Simulation summary

According to transition-state theory on r2SCAN+rVV10, the reaction C6H15Si* + H2O → C6H16OSi + H* at a full inhibitor layer of butyl(dimethylamino)dimethylsilane (bound by SiMe2(nBu)(NMe2) + H* → SiC6H15* + C2H7N; 2.1 per nm²) on non-crystalline SiO2 with 4.1 surface OH groups per square nanometer (1.45 nm² slab cell, gas phase at 10 Pa) (remark: this method missed its lab check on layers' densities and losses; one patch of a glass that a learned potential made; the slab has a lower form) has an Ea,des of the gaseous product at 250 °C (Arrhenius) of 0.99 eV, a log10 of the prefactor of desorption of the gaseous product in s⁻¹ at 250 °C of 18.9 and a log10 k in s⁻¹ for the product desorption step at 250 °C of 9.4.
At the transition-state theory on r2SCAN+rVV10 level, the reaction [C4H9S]* + MoO2Cl2 → Cl* + [C4H9S]MoO2Cl at a full inhibitor layer of butanethiol (bound by BuSH + F* → C4H9S* + HF; 4.2 per nm²), less one molecule per cell, on amorphous HfO2 with a surface F density of 6.7 nm⁻² (1.19 nm² slab cell, gas phase at 10 Pa) (remark: not checked against measurements; one patch of a glass that a learned potential made; other bonds change too; the slab has a lower form; with estimated vibrations) shows an Ea,des of the gaseous product at 400 °C (Arrhenius) of 1.08 eV, a log10 of the prefactor of desorption of the gaseous product in s⁻¹ at 400 °C of 19.5 and a log10 k in s⁻¹ for the product desorption step at 400 °C of 11.5.